DFT results

1. Si4C3Sn (R3m): PBEsol density of states within about 0.4 eV of the Fermi level 0.141 states/eV per atom
2. strontium lutetium oxide (SrLu2O4) (Cmcm), Ca dopant on a Sr site (Ca_Sr), sublattice concentration 1/4: mBEEF (remark: doubtful: it includes the strain energy of another functional's geometry) substitution energy -0.13 eV